Computed values

Task: estimate the r2SCAN meta-GGA result for Y₃Fe₃Bi (P6₃/m, #176).
Answer: mean Bader effective charge QB of Y 1.47 e, mean Bader effective charge QB of Fe -0.81 e and mean Bader effective charge QB of Bi -1.97 e